Calculated properties

DFT (PBEsol) run on Ta substituting for Al at the Σ3 (112)[1-10] symmetric tilt grain boundary in CsCl-type NiAl, one solute atom per 0.80 nm² (remark: not checked against measurements) finished: energy of the solute at its most stable segregation site minus that on a substitutional site in bulk NiAl = -0.06 eV